Calculated properties

DD-PBE0 on HSE06 geometries gives Sn on Hf's site next to Ti on Hf's site in monoclinic HfO2 (P21/c) (charge -1, spin 1/2, about C1 symmetry, nucleus: Sn with 6 O at 2.02 to 2.20 Å, part of the defect, 3.18 Å from the atom with the most spin) an atomic spin population (Voronoi partitioning) of 0.004 electrons.